Formula	Symmetry	Case	Functional	Lateral strain in the [0001] direction at 15% elongation [%]	Lateral strain in the [0001] direction at 16.2% elongation [%]
aluminium nitride	P63mc, No. 186	WZ structure, constant hydrostatic P = 4 GPa, tension ∥ [2-1-10], other σij relaxed, σ and ε referenced to the hydrostatic state at P	r2SCAN	-5.4	-7.1